First-principles data

r2SCAN ΔSCF on r2SCAN+rVV10 geometries gives a surface Ir atom (bonded to 9 Ir, and to C of the adsorbate; 1.2 Å below the adsorbate-free surface's top heavy atom) beside intact adsorbed benzene on Ir(111) with one fcc-bound O atom per four top-layer Ir atoms (2×2 periodicity) (coverage = 0.98/nm2) (remark: its lab check passed, but had no case like this; a bond of the surface opens) an Ir 4f7/2 binding energy (referenced to the Fermi level, calibrated to one measured line) of 60.37 eV, an Ir 4f7/2 core-level shift with respect to the substrate line of -0.44 eV, an Ir 4f7/2 BE shift from the substrate line (initial-state part only) of -0.56 eV and a final-state relaxation term in BE(Ir 4f7/2) − BE(substrate Ir 4f7/2) of 0.12 eV.